Simulation summary

| formula | system | functional | lowest Wiberg bond order from W to F | highest Wiberg bond order from W to F | Wiberg bond order from W to oxo | Wiberg bond order from W to hydroxide |
|---|---|---|---|---|---|---|
| [WOF5(OH)]3- (solvent: water) | pentagonal bipyramidal, doublet | ωB97M-V/SMD//B3LYP-D4 with no outer waters | 0.34 | 0.53 | 1.34 | 0.68 |